Simulation summary

With transition-state theory on r²SCAN+rVV10, we obtain for the reaction [C3H4F3S]* + Ru(EtCp)2 → EtCp* + [C3H4F3S]Ru(EtCp) (Ru(EtCp)2 = bis(ethylcyclopentadienyl)ruthenium) at a full inhibitor layer of CF3C2H4SH (bound by CF3C2H4SH → C3H4SF3* + ½ H2; 5.7 per nm²), less one molecule per cell, on bare Ru(0001) (1.57 nm² cell, gas at 10 Pa) (remark: not checked against measurements; an inhibitor lifts off the surface, over an unknown barrier; from a constrained structure, not a true saddle; includes a rearrangement of the surface; the final products' energy is unknown; the reference layer relaxed to a lower form; the top may be a constrained point on the way into the layer; with estimated vibrations) a log10 of the net rate per site in s⁻¹ at 150 °C, ignoring competing reactions of -40.1, a log10 of the net rate per site in s⁻¹ at 250 °C, ignoring competing reactions of -32.8 and a log10 of the net rate per site in s⁻¹ at 350 °C, ignoring competing reactions of -27.7. Calculations on trihydrido(trimethylamine)aluminium adsorbed on a full inhibitor layer of (dimethylamino)trimethylsilane (bound by SiMe3(NMe2) + H* → SiC3H9* + C2H7N; 2.8 per nm²) on OH-terminated amorphous SiO2 (4.1 OH nm⁻²) (10 Pa gas pressure, 1.45 nm² cell) with transition-state theory on HSE06-D3(BJ)//r²SCAN+rVV10 (remark: not checked against measurements; one patch of a glass that a learned potential made; the slab has a lower form; with estimated vibrations) yield a log10 of the equilibrium fractional coverage of the molecular (non-dissociated) precursor state at 250 °C, ignoring its reactions of -8.5. Calculations on the reaction OH* + BuSH → SBu* + H2O (BuSH = butanethiol) on amorphous HfO2 with 6.7 OH per nm² (1.19 nm² cell) with optB88-vdW//r²SCAN+rVV10 (remark: not checked against measurements; one patch of a glass that a learned potential made) yield an adsorbed-product state energy with respect to the isolated reactants of -1.03 eV, a reaction energy from the separated reactants to the separated products of -0.12 eV and a ΔE_des (gaseous product) of 0.91 eV. Calculations on the reaction Mo(CO)2(NO)* + H2 → Mo(CO)(NO)(H2)* + CO on TiN(111), with a full layer of O in the places of the next N, and H on one O in three, carrying the product of O-H* + Mo(MeCp)(CO)2(NO) → O-Mo(CO)2(NO)* + MeCpH (10 Pa gas pressure, 0.93 nm² cell) with transition-state theory on rev-vdW-DF2//r²SCAN+rVV10 (remark: not checked against measurements; a higher saddle may lie on the way) yield a log10 of the net rate per site in s⁻¹ at 150 °C, ignoring competing reactions of -15.9, a log10 of the net rate per site in s⁻¹ at 250 °C, ignoring competing reactions of -12.3, a log10 of the net rate per site in s⁻¹ at 350 °C, ignoring competing reactions of -9.9 and a log10 of the net rate per site in s⁻¹ at 450 °C, ignoring competing reactions of -8.1. With transition-state theory on rev-vdW-DF2//r²SCAN+rVV10, we obtain for tricarbonyl(trimethylenemethane)ruthenium adsorbed on a full inhibitor layer of trichloro(propyl)silane (bound by Si(nPr)Cl3 → SiC3H7Cl2* + Cl*; 2.0 per nm²), less one molecule per cell, on bare Cu(111) slab (10 Pa gas pressure, 1.48 nm² cell) (remark: not checked against measurements; with estimated vibrations) a log10 of the equilibrium fractional coverage of the molecular (non-dissociated) precursor state at 250 °C, ignoring its reactions of -8.4. Calculations on MoOCl4 adsorbed on a full inhibitor layer of aniline (bound by aniline → C6H6N* + ½ H2; 2.7 per nm²), less one molecule per cell, on bare W(110) slab (slab cell with a surface area of 1.48 nm²) with r²SCAN+rVV10 yield a closest approach of the molecule's O to any surface W atom of 2.06 Å, a closest approach of the molecule's Mo to any surface W atom of 2.52 Å, a height of the precursor Mo atom above the topmost heavy atom of the undisturbed layer of -0.2 Å and a net Bader charge of the adsorbed molecule of -2.52 e.